DFT results

compound	symmetry	system	functional	remark	A_iso(⁶⁹Ga) [MHz]	⁶⁹Ga anisotropic hyperfine parameter b (A∥ = a + 2b) [MHz]
wurtzite GaN	P63mc	interstitial N next to interstitial N, charge +1, spin 1/2, about C1 symmetry, nucleus: Ga with 4 N at 1.91 to 1.95 Å, 2.73 Å from the atom with the most spin	r2SCAN on HSE06 geometries	the isotropic part lacks core polarization; in a test radical the isotropic part was over 25% off the all-electron value	92.7	7.07
zinc-blende GaP	-	V(P), charge -2, spin 1/2, about C2 symmetry, nucleus: Ga with 3 P at 2.41 to 2.57 Å and 1 Ga at 2.84 Å, with the most spin, mean of 2 alike	r2SCAN on HSE06 geometries	this charge is never the stable one; the isotropic part lacks core polarization; in a test radical the isotropic part was over 25% off the all-electron value	1384	22.9
InGaZnO4	P2/m	vacancy of Ga next to interstitial H, Ga and Zn ordered in rows, charge -1, spin 1/2, about C1 symmetry, nucleus: Ga with 5 O at 1.89 to 2.15 Å, 3.86 Å from the atom with the most spin	PBEsol on HSE06 geometries	this charge is never the stable one; the isotropic part lacks core polarization	-8.93	1.36
zinc-blende GaAs	F-43m	interstitial C, charge +1, spin 1/2, about C2v symmetry, nucleus: Ga with 4 As at 2.43 to 2.46 Å, 3.47 Å from the atom with the most spin, mean of 4 alike	HSE06 hybrid DFT	the isotropic part lacks core polarization	115	9.06